w-AlN, Ir dopant on an Al site (Ir_Al), charge 0, spin 1, about C3v symmetry, nucleus: Al with 4 N at 1.89 to 1.90 Å, 5.4 Å from the atom with the most spin, mean of 3 alike
functional: HSE
remark: the isotropic part lacks core polarization
isotropic ²⁷Al HFCC: 0.38 MHz
b(²⁷Al) = (A∥ − A_iso)/2: 0.13 MHz